First-principles data

Within r2SCAN on HSE06 geometries, Y on Zr's site next to a vacancy of O in monoclinic ZrO2 in P21/c (charge 0, spin 1/2, on the O site with 3 Zr at a mean 2.09 Å, about C1 symmetry, nucleus: Zr with 7 O at 2.06 to 2.27 Å, 3.4 Å from the atom with the most spin) (remark: hardly checked against measurements for such a metal; much of the isotropic part may be the PAW potential's error; the isotropic part is numerically unsure by about 3 MHz; the orbital term is left out, and may be large; the isotropic part lacks core polarization; in a test radical the isotropic part was over 25% off the all-electron value) is found to have an a_iso(⁹¹Zr) of -7.65 MHz.